DFT results

r²SCAN+rVV10 gives a C atom (bonded to O and W; one of 5 alike) of intact adsorbed W(CO)6 on clean (-111) face of HfO2 in the monoclinic phase (0.76 nm⁻² coverage) a C-O bond distance of 1.14 Å, a C-W bond distance of 2.10 Å and a height along the surface normal, measured from the adsorbate-free slab's topmost heavy atom of 4.1 Å.

r²SCAN+rVV10 predicts that a C atom (in CO; bonded to O, and to Rh of the surface) of reacted Cr(CO)6 (split into C4CrO4 (on Rh) and 2 × CO (on Rh)) on Rh(111) (clean surface) (1.01 nm⁻² coverage) (remark: other products may be lower) has a C-O bond distance of 1.15 Å, a C–Rh bond length to the surface of 1.83 Å and a height along the surface normal, measured from the adsorbate-free slab's topmost heavy atom of 2.0 Å.

r²SCAN+rVV10 predicts that a C atom (in CO; bonded to O, and to 3 Ta of the surface) of reacted CO2 (split into CO (on Ta) and O (on Ta)) on Ta(110) (clean surface) (0.81 nm⁻² coverage) (remark: other products may be lower) has a C-O bond distance of 1.35 Å, a shortest C–Ta_surf bond distance of 2.00 Å, a d_max(C–Ta) to the surface of 2.21 Å and a height along the surface normal, measured from the adsorbate-free slab's topmost heavy atom of 1.3 Å.

r²SCAN+rVV10 predicts that a C atom (in a molecule with no bond to the surface; bonded to O and Co; one of 2 alike) of intact adsorbed CoCp(CO)2 on hydroxylated α-Al2O3(0001), with 15.3 bridging OH per nm² (coverage 0.73 per nm²) has a C-O bond distance of 1.15 Å, a C-Co bond distance of 1.71 Å and a height along the surface normal, measured from the adsorbate-free slab's topmost heavy atom of 3.0 Å.